DFT results

| compound | space group | functional | result |
|---|---|---|---|
| LaNi₂B₂ | #15 | r2SCAN | DOS at E_F 0.47 per eV per atom |
| Sr3PtO6 | R-3 | HSE06 | theoretical direct band gap 0.71 eV |